Calculations on ordered Mg$_{0.5}$Zn$_{0.5}$Hf (space group P4mm) with r2SCAN+SOC yield a D(E) averaged from about 0.2 eV below to about 0.2 eV above E$_F$ of 0.611 states/eV per atom and a mean carrier speed at the Fermi energy of 4.146 10⁵ m/s.